{"compound": "Ni₂Pd₄Cu₃", "space_group": "#139", "system": "element: Ni, hole: whole", "method": "r²SCAN, with a whole hole", "remark": "may be 1 to 2 eV off in a magnet with no gap", "first inflection point of the Ni K-edge with a full core hole [eV]": 8340.2, "Ni K-edge first-peak energy with a full core hole [eV]": 8358.6, "position of the nickel K-edge absorption maximum in the full core-hole (FCH) approximation [eV]": 8358.6}